1. trigonal ordered Si0.5Ge0.25Sn0.25 (P3m1), +2% biaxial strain in the (0001) plane, other dimensions held: PBE frequency of the lowest Γ-point optical mode (negative values denote imaginary frequencies) 59.65 cm^-1
2. trigonal CrN6Nb3Ti2 (P3m1): PET-OMat-S (machine-learned potential) frequency of the lowest Γ-point optical mode (negative values denote imaginary frequencies) 83.23 cm^-1
3. NiSi (Pmmn): LDA frequency of the lowest Γ-point optical mode (negative values denote imaginary frequencies) 179.8 cm^-1
4. HfSiO4 (I-4m2), +1.5% biaxial strain in the (001) plane, other dimensions held: LDA frequency of the lowest Γ-point optical mode (negative values denote imaginary frequencies) 131.8 cm^-1, average electronic part of the relative permittivity 3.899, orientationally averaged refractive index in the long-wavelength limit 1.974, Δn (n_e − n_o) 0.038 [experimental value: unstrained HfSiO4 (phase not stated): electronic permittivity = 3.8]
5. FeSi-type osmium monosilicide (P213), -2% biaxial strain in the (111) plane: MACE-MPA-0 (machine-learned potential) frequency of the lowest Γ-point optical mode (negative values denote imaginary frequencies) 89.44 cm^-1
6. A-lanthanum oxide, +3% biaxial strain in the (0001) plane: r²SCAN frequency of the lowest Γ-point optical mode (negative values denote imaginary frequencies) 101.7 cm^-1, average electronic part of the relative permittivity 4.494, orientationally averaged refractive index in the long-wavelength limit 2.120, Δn (n_e − n_o) 0.001 [experimental value: unstrained La2O3 (P-3m1): electronic permittivity = 4 (refractive index squared), refractive index = 2]
7. rhombohedral BiSeTeY (R3m): SevenNet-l3i5 (machine-learned potential) frequency of the lowest Γ-point optical mode (negative values denote imaginary frequencies) 24.21 cm^-1
8. trigonal platinum disulfide (PtS2) (P-3m1), +3% uniaxial strain along [1-100]: MACE-MPA-0+D3(BJ) (machine-learned potential) (remark: doubtful: it relaxed to a cell whose proportions differ from the given one's by over 8%) frequency of the lowest Γ-point optical mode (negative values denote imaginary frequencies) 269.2 cm^-1
9. cubic NaSn2 (Fd-3m): PBE frequency of the lowest Γ-point optical mode (negative values denote imaginary frequencies) -36.56 cm^-1
10. ordered WSe0.5Te1.5, two-dimensional structure: Stillinger-Weber (force field) frequency of the lowest Γ-point optical mode (negative values denote imaginary frequencies) 91.48 cm^-1
11. orthorhombic ordered InP0.25As0.75 (Cmm2): PET-OMAD-S+D3(BJ) (machine-learned potential) frequency of the lowest Γ-point optical mode (negative values denote imaginary frequencies) 47.68 cm^-1
12. rhombohedral Au4Fe (R-3m): MACE-MPA-0 (machine-learned potential) frequency of the lowest Γ-point optical mode (negative values denote imaginary frequencies) 28.94 cm^-1